Computed values

| Crystal | Space group | Case | Theory | Remark | Result | experiment |
|---|---|---|---|---|---|---|
| ordered Cd0.2Hg0.8Se0.4Te0.6 | C2/m | - | PBEsol+D3(BJ) | - | electronic DOS in a window of about ±0.2 eV centered on the Fermi energy 0.474 states/eV per atom | - |
| Fe4CoGa2 | R-3m | - | r2SCAN-L | - | electronic DOS in a window of about ±0.2 eV centered on the Fermi energy 0.668 states/eV per atom; spin polarisation near the Fermi level -25.14 %; max. atomic spin moment m_s 2.311 Bohr magnetons | - |
| Ti4VIn3 | I4/mmm | - | PBEsol | - | electronic DOS in a window of about ±0.2 eV centered on the Fermi energy 0.624 states/eV per atom | - |
| NiCuAl2 | Cmme | on the lattice of IrCuAl2 | r2SCAN+rVV10 | - | electronic DOS in a window of about ±0.2 eV centered on the Fermi energy 0.352 states/eV per atom | - |
| Ca6Cd2N | Fm-3m | +1% biaxial strain in the (111) plane, other dimensions held | HSE06 | - | electronic DOS in a window of about ±0.2 eV centered on the Fermi energy 0.576 states/eV per atom; energy difference ΔE with respect to the unstrained lattice 1.369 meV/atom; average in-plane normal stress (+ tensile, − compressive) 0.741 GPa | - |
| Au3Ge | Imm2 | - | r2SCAN | - | electronic DOS in a window of about ±0.2 eV centered on the Fermi energy 0.336 states/eV per atom; avg. Fermi velocity v_F 8.121 10⁵ m/s; arithmetic mean of the Voigt and Reuss shear moduli 16.81 GPa; Young's modulus (Voigt–Reuss–Hill average) 47.60 GPa; total energy with respect to the Pmmn structure -28.59 meV/atom; Poisson's ratio (Hill) 0.416 | - |
| L10 NiFe | P4/mmm | +4.5% shear strain between [001] and [110] | LDA | - | electronic DOS in a window of about ±0.2 eV centered on the Fermi energy 0.754 states/eV per atom; avg. Fermi velocity v_F 3.885 10⁵ m/s; spin polarisation near the Fermi level -11.83 %; max. atomic spin moment m_s 2.391 Bohr magnetons | unstrained Fe0.5Ni0.5 (alloy, Fm-3m): ordered moment = 2.54 μB (single crystal, for Fe, 300 K, disordered, neutron scattering) |
| SrRh2O6 | P-31m | - | r2SCAN | doubtful: the average over energy may be far from the value at the Fermi level itself, and can even change the other way | electronic DOS in a window of about ±0.2 eV centered on the Fermi energy 0.486 states/eV per atom | - |